First-principles data

Task: estimate the DFT (PBE) result for InGaO₃ (Cm) ([010] axis strained by -3.6%, remaining dimensions unchanged).
Answer: mean distance to the nearest neighbour 1.956 Å and shortest distance from O to its first shell of neighbours 1.891 Å

Q: What does DFT (PBEsol) give for Nb2CN (P3m1) (+3% biaxial strain in the (0001) plane, other dimensions held)?
A: The mean distance to the nearest neighbour is 2.056 Å, the shortest distance from Nb to its first shell of neighbours is 2.054 Å and the longest distance from Nb to its first shell of neighbours is 2.115 Å.

Task: estimate the DFT (PBEsol) result for Sm-type Li ([0001] axis strained by +2%, remaining dimensions unchanged).
Answer: mean distance to the nearest neighbour 3.037 Å, shortest distance from Li to its first shell of neighbours 3.037 Å and longest distance from Li to its first shell of neighbours 3.105 Å

Task: estimate the DFT (PBE) result for a 2D sheet of TiVS₄.
Answer: mean distance to the nearest neighbour 2.383 Å, height between the outermost atoms 2.907 Å, lattice constant a 3.308 Å, lattice constant b 5.735 Å and mean distance from the Ti site to its 6 nearest neighbours 2.414 Å

Task: estimate the DFT (PBEsol) result for Ba₂NbTiO₆ (P4/mmm) ([100]–[001] shear strain: +2.25%).
Answer: mean distance to the nearest neighbour 2.173 Å, shortest distance from Ti to its first shell of neighbours 2.007 Å and longest distance from Ti to its first shell of neighbours 2.017 Å

Task: estimate the DFT (PBEsol) result for a sheet of PtPI (+4% biaxial strain in its plane).
Answer: mean distance to the nearest neighbour 2.561 Å, height between the outermost atoms 2.857 Å, shortest distance from I to its first shell of neighbours 2.779 Å and longest distance from I to its first shell of neighbours 2.779 Å

Q: What does DFT (PBEsol) give for ordered Cd₀.₂₅Hg₀.₂₅Zn₀.₅S (Cm) (-3% (100) biaxial strain, out-of-plane dimension fixed)?
A: The mean distance to the nearest neighbour is 2.328 Å, the shortest distance from Hg to its first shell of neighbours is 2.453 Å and the longest distance from Hg to its first shell of neighbours is 2.487 Å.

Q: What does DFT (PBE) give for C15 YAl₂ (+1% (001) biaxial strain, out-of-plane dimension fixed)?
A: The mean distance to the nearest neighbour is 2.955 Å, the shortest distance from Al to its first shell of neighbours is 2.798 Å and the longest distance from Al to its first shell of neighbours is 2.812 Å.

Task: estimate the DFT (PBEsol) result for a 2D sheet of CuTe₂Cl (ε_biax = +1.2% in plane).
Answer: mean distance to the nearest neighbour 2.407 Å, height between the outermost atoms 2.726 Å, shortest distance from Te to its first shell of neighbours 2.515 Å and longest distance from Te to its first shell of neighbours 2.847 Å

Q: What does DFT (PBE) give for NbP (I41md) (+3% biaxial strain in the (001) plane, other dimensions held)?
A: The mean distance to the nearest neighbour is 2.583 Å, the shortest distance from P to its first shell of neighbours is 2.583 Å and the longest distance from P to its first shell of neighbours is 2.607 Å.

Task: estimate the DFT (PBE) result for In5GaN6 (Pmm2) (+4.5% biaxial strain in the (001) plane, other dimensions held).
Answer: mean distance to the nearest neighbour 2.172 Å, shortest distance from N to its first shell of neighbours 2.032 Å and longest distance from N to its first shell of neighbours 2.271 Å

Task: estimate the PBE+D3(BJ) result for WZrS₂Te₂ (Pm) ([010] axis strained by +2.4%, remaining dimensions unchanged).
Answer: mean distance to the nearest neighbour 2.589 Å, shortest distance from Zr to its first shell of neighbours 2.481 Å and longest distance from Zr to its first shell of neighbours 2.533 Å